First-principles data

| Crystal | Symmetry | Case | Theory | Result | experimental value |
|---|---|---|---|---|---|
| Hf3ZrNi7Ge6 | R-3m | - | DFT-PBE | calculated band gap 0.00 eV | - |
| cubic YAl2 | Fd-3m, #227 | - | DFT-r2SCAN | lattice constant a 7.854 Å | a = 7.853 Å (C15) |
| AlZr | P-6m2 | (11-20) surface, 7.7 Å film | optB86b-vdW | work function 3.33 eV | - |
| monoclinic Bi2Sb2SeTe5 | Pm, #6 | isolated sheet, 1-layer | PBE+D3(BJ) | hole mass (harmonic mean over directions) 0.246 m_e | - |